Calculated properties

PbBi (001) surface in Fm-3m, No. 225, 9.6 Å film
functional: WC
remark: doubtful: it includes the strain energy of another functional's geometry
specific surface energy: 0.34 J m-2

KCdSb in P4/nmm, No. 129, Ga_Cd center, 1 in 8
functional: DFT (PBEsol)
substitution energy: 0.21 eV

FePd in R-3m, No. 166
functional: DFT (PBEsol)
a-axis lattice constant: 2.680 Å
lattice parameter c: 12.86 Å
crystallographic density Dx: 10.11 g/cc
average nearest-neighbor distance ⟨dNN⟩: 2.643 Å
minimum distance between any two atoms: 2.643 Å

CaPtSi3 in I4mm, No. 107, Ba_Ca center, 1 in 5
functional: DFT (r2SCAN)
a-axis lattice constant: 4.277 Å
lattice parameter c: 9.859 Å
⟨d⟩ from the doped site to its 17 NNs: 3.310 Å
change in cell volume per atom: 2.516 %

ScGeBiTe4 in R3m, No. 160, 2D form, 1 layer
functional: rev-vdW-DF2
formation energy from the elements: -0.47 eV atom⁻¹

Ni4AgCuIn2 in Pm, No. 6
functional: DFT (PBEsol)
V/N: 13.5 Å³/atom

Hf2CoCuGe2 (11-20) surface in R3m, No. 160, 6.2 Å film
functional: PET-OMat-S (machine-learned potential)
specific surface energy: 1.83 J m-2

ordered Mg0.5Zn0.5Te in R3m, No. 160, Ag_Zn center (site 1 of 2), 1 in 8
functional: DFT (r2SCAN)
remark: doubtful: the moment doesn't fit the electron count, so bands are partly filled on this k-mesh
computed largest gap near EF: 1.704 eV
computed energy gap between occupied and unoccupied states: 0.000 eV

AlOCl in Pmmn, No. 59, 2D form, 3 layers
functional: r²SCAN+D3(BJ)
average nearest-neighbor distance ⟨dNN⟩: 2.001 Å
vertical distance between the top and bottom atoms: 20.56 Å
mean interlayer distance: 7.787 Å

SrGaAl (11-20) surface in P-6m2, No. 187, 4.4 Å film
functional: DFT (PBEsol)
vacuum work function: 3.11 eV

YPtZn in I4mm, No. 107
functional: DFT (r2SCAN)
DOS within ~0.4 eV of EF: 0.365 states/eV per atom

In in Fm-3m, (001) surface, 21.6 Å film
functional: PET-OMat-S (machine-learned potential)
specific surface energy: 0.30 J m-2
lab value: In (phase not stated): mean surface energy = 0.674 J/m² (high temperature, printed temperature unit doubtful)